Simulation summary

With DFT-HSE06, we obtain for Ag substituting for Ga in IGZO (P2/m, No. 10) (Ga and Zn ordered in rows, charge +1, spin 1/2, about Cs symmetry, nucleus: Zn with 4 O at 1.95 to 1.99 Å, 1.99 Å from the atom with the most spin, mean of 2 alike) (remark: the isotropic part lacks core polarization) an isotropic hyperfine coupling constant of ⁶⁷Zn of -14.1 MHz and an axial hyperfine parameter b(⁶⁷Zn) (where A∥ = a + 2b) of 2.16 MHz. With DFT-HSE06, we obtain for N on O's site next to a vacancy of Zn in wurtzite ZnO (P63mc) (charge -2, spin 1/2, about Cs symmetry, nucleus: Zn with 1 N at 1.90 Å and 3 O at 1.98 to 2.03 Å, 1.9 Å from the atom with the most spin, mean of 2 alike) (remark: the isotropic part lacks core polarization) an isotropic hyperfine coupling constant of ⁶⁷Zn of -30.2 MHz and an axial hyperfine parameter b(⁶⁷Zn) (where A∥ = a + 2b) of -2.30 MHz.